crystal & case & functional & result \\
\hline
third transition state in the aqueous cleavage of the Si-H bond of SiH3-H by water (helped by NH3) & 3 further explicit waters, etchant at 1 mol/L, associative path; at this point: H transfer & B3LYP-D4/C-PCM & Si-H distance (bond to the leaving group) 3.377 Å; magnitude of the imaginary frequency 684 cm-1 \\
pre-reactive complex for the oxidative addition reaction CoCl2 + SiH2Cl2 → CoH(SiHCl2)Cl2 in the gas phase & spin quartet & ωB97X-D3(BJ) & Si-H distance (bond that the reaction breaks) 1.47 Å; Si-H Mayer bond order (bond that the reaction breaks) 0.95; Co-Si distance (bond that the reaction forms) 3.54 Å; Co-Si Mayer bond order (bond that the reaction forms) 0.00; Co-H distance (bond that the reaction forms) 3.76 Å; Co-H Mayer bond order (bond that the reaction forms) 0.00 \\
intermediate in the aqueous cleavage of the Si-H bond of SiH3-H by F⁻ with NH4⁺ & 3 further explicit waters, etchant at 1 mol/L, its parts already together, associative path; at this point: adduct & B3LYP-D4/C-PCM & Si-H distance (bond to the leaving group) 1.574 Å; Si-F distance (new bond) 1.884 Å; angle between the new bond and the bond to the leaving group 179 degrees \\